Simulation summary

Task: estimate the r2SCAN+rVV10 with HSE06 band edges result for C at the O position (C_O) in o'-diphosphorus pentoxide (Pnma) (site 8d at 0.13 0.0 0.29).
Answer: double donor level (+2/+1) above Ev 0.62 eV, double donor level (+2/+1) below Ec 6.81 eV, donor level (+1/0) above Ev 2.95 eV, donor level (+1/0) below Ec 4.49 eV, acceptor level (0/-1) above Ev 4.46 eV and acceptor level (0/-1) below Ec 2.97 eV

Task: estimate the HSE06 result for a complex of a Ga-on-As antisite and Te at the As position (Ga_As–Te_As) in gallium(III) arsenide.
Answer: total magnetic moment in charge state 0 1 μB and total magnetic moment in charge state -1 0 μB

Q: What does r2SCAN give for the (110) facet of monoclinic wolframite-type copper(II) tungstate (O termination above O)?
A: The unoccupied surface-state position below the conduction band edge is 0.26 eV and the mean of the two principal surface stresses (tension positive) is 3.0 N/m.

Task: estimate the r2SCAN+rVV10 result for InTaSe4 (C2/m).
Answer: χ (monolayer) 5.62 eV, layer thickness between outermost atomic planes 3.12 Å, repeat distance per layer in the bulk 6.06 Å and min. interlayer contact length 3.67 Å

Q: What does r2SCAN give for the (0001) surface of La9In3C2 (P-3m1) (ending in La3In over C)?
A: The mean of the two principal surface stresses (tension positive) is 0.9 N/m.

Task: estimate the r2SCAN result for the (10-12) facet of SrRhTeO6 (P-31c) (4 O termination above RhTe, from the bulk band edges).
Answer: conduction band minimum below the vacuum level 5.5 eV

Task: estimate the r2SCAN+rVV10 with HSE06 band edges result for a Se-on-S antisite (Se_S) in 3R-molybdenum sulfide selenide (in the growth that favours it most).
Answer: formation energy with the Fermi level at midgap 0.01 eV

Task: estimate the r2SCAN+rVV10 result for electron self-trapping in C12H10CdN2O8 (P2/c) (remark: the carrier may be free).
Answer: polaron stabilization energy 0.27 eV, depth of the level below the bottom of the conduction band 0.67 eV and strain energy of the distorted lattice 0.40 eV

Q: What does r2SCAN+rVV10 with HSE06 band edges give for Sb at the Te position (Sb_Te) in 2H-tungsten telluride (P63/mmc) (in the growth that favours it most)?
A: The formation energy with the Fermi level at midgap is 0.97 eV.

Q: What does r2SCAN with HSE06 band edges give for Cl at the O position (Cl_O) in Al4SnO7 (Pmn21) (site 4b at 0.15 0.2 0.66) (remark: further charges may be stable)?
A: The number of unpaired electrons in the +1 charge state is 0.00 and the number of unpaired electrons in the 0 charge state is 1.

Task: estimate the r2SCAN+rVV10 with HSE06 band edges result for F at the S position (F_S) in WMoS4 (P-6m2) (site 2g at 0 0 0.38, in the growth that favours it most).
Answer: formation energy E_f of the defect with charge +1 for a Fermi level at the top of the valence band 0.92 eV, formation energy E_f of the defect with charge 0 for a Fermi level at the top of the valence band 1.42 eV and formation energy E_f of the defect with charge -1 for a Fermi level at the top of the valence band 2.78 eV

Q: What does r2SCAN give for Al on Zn's site next to a vacancy of Zn in zinc-blende ZnS (F-43m) (remark: the host may rearrange around Al_Zn–v_Zn(+1))?
A: The pair binding energy for (Al_Zn–Va_Zn)• from Al_Zn• + Va_Zn× (> 0 is attractive) is 0.37 eV.